Calculated properties

crystal; symmetry; case; functional; remark; result
Be₃O₄Zn; Amm2; +2.4% shear strain between [001] and [010]; PET-OMAD-S+D3(BJ) (machine-learned potential); -; "ΔE vs. the undeformed cell 0.587 meV per atom; shear stress τ 1.065 GPa"
Fe₇O₈; R3̄m; -3% uniaxial strain along [0001]; PET-OMat-S (machine-learned potential); doubtful; "ΔE vs. the undeformed cell 3.959 meV per atom; uniaxial tensile stress (negative in compression) -4.056 GPa"
CdHg₃MgTe₆Zn; P1; +3.6% uniaxial strain along [010]; DFT (r2SCAN); -; "ΔE vs. the undeformed cell 5.534 meV per atom; uniaxial tensile stress (negative in compression) 1.508 GPa"
ordered GaP₀.₂As₀.₈; R3m; +0.5% biaxial strain in the (0001) plane; DFT (PBE); -; "ΔE vs. the undeformed cell 0.437 meV per atom; avg. in-plane stress (+ = tension) 0.739 GPa"